PBE+D3(BJ) predicts that CuAlI$_3$Br (space group Cm) has a hole conductivity effective mass (directional harmonic mean) of 0.895 m0.

r2SCAN+rVV10 predicts that Fe$_2$Si$_3$ (space group P$\bar{4}$c2) has a hole conductivity effective mass (directional harmonic mean) of 0.532 m0.

PBEsol+D3(BJ)+SOC predicts that ZIS (space group I$\bar{4}$) has a hole conductivity effective mass (directional harmonic mean) of 0.407 m0.

DFT-LDA gives SiGe5N8 (space group Pm) (+1.5% biaxial strain in the (010) plane, other dimensions held) (remark: doubtful) a hole conductivity effective mass (directional harmonic mean) of 5.457 m0.

DFT (PBE) predicts that Ti$_2$N$_2$O (space group Cc) (-1.2% biaxial strain in the (001) plane) (remark: doubtful) has a hole conductivity effective mass (directional harmonic mean) of 1.179 m0.

DFT (PBEsol) predicts that Sr2ZrTiO6 (space group P4/mmm) (at 10 GPa) (remark: doubtful) has a hole conductivity effective mass (directional harmonic mean) of 1.249 m0.

DFT (PBEsol) gives Sr$_4$Sb$_2$O (space group I4/mmm) (on the lattice of Ca4Sb2O) a hole conductivity effective mass (directional harmonic mean) of 0.233 m0.

DFT (PBE) predicts that ordered Mg$_{0.25}$Cd$_{0.25}$Zn$_{0.5}$O (space group Pm) (+2% biaxial strain in the (100) plane) (remark: doubtful) has a hole conductivity effective mass (directional harmonic mean) of 0.517 m0.

r2SCAN+rVV10 predicts that PbZn$_4$SeTe$_4$ (space group R3m) has a hole conductivity effective mass (directional harmonic mean) of 0.340 m0.

DFT (PBEsol) gives LuScAl2O6 (space group Imm2) a hole conductivity effective mass (directional harmonic mean) of 1.212 m0.

GFN1-xTB (tight binding) predicts that CaTi$_2$O$_5$ (space group Pmmn) (remark: doubtful: it relaxed to a cell whose proportions differ from the given one's by over 8%) has a hole conductivity effective mass (directional harmonic mean) of 0.684 m0.

r2SCAN+D3(BJ)-ATM gives Cd$_2$Zn$_4$S$_3$Te$_3$ (space group Cm) (+3% biaxial strain in the (001) plane, other dimensions held) (remark: doubtful) a hole conductivity effective mass (directional harmonic mean) of 0.285 m0.

DFT (PBE) predicts that Sc2InGaN4 (space group Pmm2) (+0.5% biaxial strain in the (001) plane) (remark: doubtful) has a hole conductivity effective mass (directional harmonic mean) of 0.621 m0.

DFT (PBE) gives ordered CuIn$_{0.5}$Ga$_{0.5}$O$_2$ (space group P$\bar{3}$m1) (remark: doubtful) a hole conductivity effective mass (directional harmonic mean) of 2.897 m0.

r2SCAN meta-GGA predicts that ordered Hf$_{0.25}$Zr$_{0.75}$O$_2$ (space group C222) (remark: doubtful) has a hole conductivity effective mass (directional harmonic mean) of 1.153 m0.

PW91 predicts that MgSc$_6$HfO$_{12}$ (space group C2) (-1.5% biaxial strain in the (001) plane, other dimensions held) has a hole conductivity effective mass (directional harmonic mean) of 2.857 m0.

WC gives Li$_2$VNbO$_6$ (space group Fm$\bar{3}$m) (remark: doubtful) a hole conductivity effective mass (directional harmonic mean) of 1.613 m0.

DFT (PBEsol) predicts that indium(III) fluoride (space group Pm$\bar{3}$m) (on the lattice of ScF3) (remark: doubtful) has a hole conductivity effective mass (directional harmonic mean) of 0.845 m0.

GFN1-xTB (tight binding) gives HfSi$_5$C$_6$ (space group P3m1) (remark: doubtful) a hole conductivity effective mass (directional harmonic mean) of 2.013 m0.

DFT (PBEsol) gives YSc$_2$In$_2$N$_5$ (space group R$\bar{3}$m) (+2% uniaxial strain along [1-100]) a hole conductivity effective mass (directional harmonic mean) of 0.598 m0, a strain energy of 4.408 meV/atom and an applied uniaxial stress (σ > 0 for tension) of 5.712 GPa.

DFT (PBE) gives CaCdHg6S8 (space group P-42m) (at 2 GPa) (remark: doubtful: the gap is so narrow that the bands may be inverted) a hole conductivity effective mass (directional harmonic mean) of 0.151 m0.

GFN1-xTB (tight binding) gives ordered Ge$_{0.125}$Si$_{0.875}$ (space group R3m) (+3% uniaxial strain along [0001], other dimensions held) (remark: doubtful: the gap is so narrow that the bands may be inverted) a hole conductivity effective mass (directional harmonic mean) of 0.297 m0.

DFT (PBE) predicts that Cs2SnI6 (space group Fm-3m) (-0.75% uniaxial strain along [111]) (remark: doubtful: the gap is so narrow that the bands may be inverted) has a hole conductivity effective mass (directional harmonic mean) of 0.993 m0.

DFT (PBE) gives BaTiO2S (space group P4/mmm) (on the lattice of PbTiO2S) a hole conductivity effective mass (directional harmonic mean) of 0.531 m0.